{"compound": "Ga3BAs4", "space_group": "P-4m2", "method": "PBEsol", "remark": "without LO-TO splitting", "highest optical phonon frequency at Γ [cm^-1]": 572}
{"compound": "ordered Hg₀.₄Zn₀.₆S₀.₈Se₀.₂", "space_group": "R3m", "method": "Stillinger-Weber (force field)", "remark": "without LO-TO splitting", "highest optical phonon frequency at Γ [cm^-1]": 452}
{"compound": "Zr₅TaAu₂", "space_group": "P4̄m2", "method": "HSE06", "remark": "without LO-TO splitting", "highest optical phonon frequency at Γ [cm^-1]": 265}
{"compound": "HfNb₂Si₂C₅", "space_group": "R3m", "method": "r2SCAN", "remark": "without LO-TO splitting", "highest optical phonon frequency at Γ [cm^-1]": 826}
{"compound": "ordered RbLi₂P₀.₅Sb₀.₅", "space_group": "Pmm2", "system": "constrained to the Cs₂Li₄PSb lattice", "method": "PBEsol+D4", "remark": "without LO-TO splitting", "highest optical phonon frequency at Γ [cm^-1]": 439}
{"compound": "Eu₄MgSe₂Te₃", "space_group": "R3m", "method": "MACE-MPA-0 (machine-learned potential)", "remark": "without LO-TO splitting", "highest optical phonon frequency at Γ [cm^-1]": 209}
{"compound": "ordered SnS₀.₂Se₀.₆Te₀.₂", "space_group": "R3m", "method": "SevenNet-l3i5 (machine-learned potential)", "remark": "without LO-TO splitting", "highest optical phonon frequency at Γ [cm^-1]": 188}
{"compound": "Ru₂NiAl₃", "space_group": "P3̄m1", "system": "+4.5% (0001) biaxial strain", "method": "HSE06", "remark": "without LO-TO splitting", "highest optical phonon frequency at Γ [cm^-1]": 381}